Co$_2$MnGe(111)/Ho(0001) | r2SCAN+rVV10 | work of separation: 4.25 J/m² | shortest distance across: 2.39 Å | contact potential: 0.887 eV
CaMg$_2$Bi$_2$(10$\bar{1}$1)/K$_2$Se(110), coincidence cell 2 | r2SCAN+rVV10 | work of separation: 0.666 J/m² | shortest distance across: 2.50 Å | interface dipole: 1.10 eV
Rh$_2$S$_3$(100)/Ba$_2$ZnN$_2$(001) | r2SCAN+rVV10 | work of separation: 1.12 J/m² | shortest distance across: 3.09 Å | interface dipole: 3.60 eV
hexagonal Co(10$\bar{1}$0)/tetragonal BaTiO$_3$(100) | r2SCAN+rVV10 (remark: this method failed a lab check: work of separation) | work of separation: 1.93 J/m²